First-principles data

Within GGA-PBEsol, TiVCu (Cmmm) is found to have a ρ of 6.658 g cm⁻³, a mean nearest-neighbour distance of 2.599 Å, a lattice constant a of 3.497 Å, a b-axis length of 11.96 Å, a c lattice constant of 3.873 Å and a ⟨d⟩ from the V site to its 12 NNs of 2.684 Å.
Within r2SCAN meta-GGA, Nb2TiWC4 (P3m1) is found to have a theoretical VBM–CBM gap of 0.00 eV.
Within r2SCAN meta-GGA, Hf2Ir2CoNiAl2 (P-4m2) (-1% uniaxial strain parallel to [100]) is found to have a cell volume per atom of 14.7 Å^3/atom.
TiGeO4 (Cmmm) (lattice fixed to that of ZrGeO4) was studied in GGA-PBEsol, where its mean nearest-neighbour distance equals 1.984 Å and its ⟨d⟩ from the Ti site to its 6 NNs equals 2.020 Å.
Within GGA-PBEsol, Mg2Y3Tl (P-3m1) is found to have a lowest zone-center optical phonon frequency (negative if imaginary) of 57.48 cm⁻¹.
SO2 (Aea2) (at 3 GPa) was studied in r2SCAN meta-GGA, where its theoretical minimum vertical band gap equals 3.606 eV.
Within GGA-PBEsol, Ba2FePtO6 (Fm-3m) (under biaxial strain of +1.6% in the (110) plane) is found to have a cell volume per atom of 12.9 Å^3/atom.
TbPtC2 (Amm2) (+2% uniaxial strain along [100], other dimensions held) was studied in PET-OMat-S (machine-learned potential), where its energy relative to the unstrained structure equals 2.870 meV atom⁻¹ and its σ_uniaxial (tensile > 0) equals 3.210 GPa.